When MgLuCu2 in Amm2 is calculated with DFT-PBEsol, the average volume per atom is 17.9 Å³/atom. We ran HSEsol on Ta2Ge in I4/mcm and found that its calculated VBM–CBM gap is 0.00 eV. Measurements on Ta2Ge (phase not stated) find a band gap of 0 eV (a metal, no gap). We ran PET-OMAD-S (machine-learned potential) on double perovskite NaLa2TaO6 and found that its average volume per atom is 14.1 Å³/atom. We ran hybrid DFT (HSE06) on Sc2Pd2Sn in P4/mbm (remark: doubtful: it includes the strain energy of another functional's geometry) and found that its formation enthalpy is -1.02 eV per atom. We ran DFT-PBEsol on Pb4Ge3Sn in Cmm2 and found that its DOS within ~0.2 eV of E_F is 0.257 states/eV per atom. We ran MACE-MPA-0 (machine-learned potential) on ScZrFeGe2 in C2/m and found that its average volume per atom is 17.1 Å³/atom. When Al2SnTe in I-42d is calculated with DD-r2SCANH, the calculated VBM–CBM gap is 1.68 eV. When PNO in Cc is calculated with AM05, the polycrystalline transverse sound velocity is 4.339 km s⁻¹ and the elastic-constant Debye temperature T_D is 612.4 K.